Computed values

crystal; symmetry; functional; result
C8H17Cl4N3O4Sn; Ima2; HSE; "theoretical least direct gap 5.13 eV; theoretical band gap with spin-orbit coupling 5.11 eV; theoretical least direct gap with spin-orbit coupling 5.12 eV"
Ti₆FeZn₅; Immm; r²SCAN; largest spin moment within a sphere 1.94 μB
La₂ZnGa₄Al₃; P-4m2; r²SCAN; "plasma frequency 4.35 eV; rms Fermi velocity 7.58 ×10⁵ m/s; resistivity times mean free path 21.0 ×10⁻¹⁶ Ω m²; lowest plasma frequency 3.17 eV; highest plasma frequency 4.84 eV; resistivity times mean free path along best axis 18.0 ×10⁻¹⁶ Ω m²"
K2Cr2US6; C2/m; HSE; theoretical least direct gap 1.88 eV
Mg₂AuGa₂; C2/m; r²SCAN; elastic constant (C46) 7.5 GPa
Ca₂La₃; R-3m; r²SCAN; volume 40.3 Å³/atom
ScMg₂; P6/mmm; r²SCAN; "quadrupole coupling size (Mg) 5.88 MHz; highest NQR line (Mg) 1.76 MHz"
CuAuSe₂S₂; P2₁/m; r²SCAN; "bulk over shear modulus 1.68; longitudinal sound speed 3.48 km/s; transverse sound speed 2.01 km/s; mean sound speed 2.23 km/s; Debye temperature 241 K; minimum lattice thermal conductivity 0.55 W/(m K)"
Mg₃Ru; Pmmn; r²SCAN; "elastic constant (C11) 167 GPa; elastic constant (C12) 33.8 GPa; elastic constant (C13) 56.3 GPa; elastic constant (C22) 138 GPa; elastic constant (C23) 58.8 GPa; elastic constant (C33) 117 GPa"
Tl₃PuCl₆; P2₁/c; r2SCAN+U; magnetic moment 0.50 μB/atom
Na2Cu(C5O5)2·6H2O; P-1; r2SCAN+rVV10; "energy above hull 167 meV/atom; cohesive energy 4.79 eV/atom; density 2.07 g/cm³"
Pt₄Cu₄Au₅; I4/m; r²SCAN; "states at the Fermi level per eV per atom of its element (Pt 5d) 0.65; states at the Fermi level per eV per atom of its element (Cu 3d) 0.16; states at the Fermi level per eV per atom of its element (Au 5d) 0.079"
Ca2Cu3Ga5; Ibam; r²SCAN; "interband ε2 (3 eV) 7.6; interband ε2 (5 eV) 5.9"
SrMg₁₁Au; C2/m; r²SCAN; "permittivity at 633 nm (ε1) -21; permittivity at 633 nm (ε2) 16"
C₁₀H₁₈N₂O₆Zn₂; P2₁/c; r2SCAN+rVV10; theoretical band gap 5.07 eV
BaLa₂MgRu; P4/mmm; r²SCAN; states at the Fermi level 0.70 per eV per atom
V2MoIr; P4/mmm; r²SCAN; formation energy -0.37 eV/atom
Cs₂LaMg₃F₁₂; R-3m; r²SCAN; "nearest neighbours (Mg–F) 1.97 Å; nearest neighbours (La–F) 2.38 Å; nearest neighbours (Cs–F) 2.94 Å"
Mn₂Al₅; C2/m; r²SCAN; nearest neighbours (Mn–Al) 2.65 Å
Y₃MgRh₈; R3m; r²SCAN; formation energy -0.67 eV/atom
nickel monogermanide (NiGe); P6/mmm; r²SCAN; formation energy -0.17 eV/atom
Y₃IrGe₃; C2/m; r²SCAN; "nearest neighbours (Ir–Ge) 2.48 Å; nearest neighbours (Ge–Ge) 2.65 Å; nearest neighbours (Y–Ge) 2.94 Å"
Cs₆HI₂Cl₃; C2/m; r2SCAN+rVV10; "mean Bader basin volume (Cs) 41.9 Å³; mean Bader basin volume (H) 29.8 Å³; mean Bader basin volume (I) 60.2 Å³; mean Bader basin volume (Cl) 40.6 Å³"
Ca₂BiSb₂; Immm; r2SCAN+rVV10; bulk modulus 47 GPa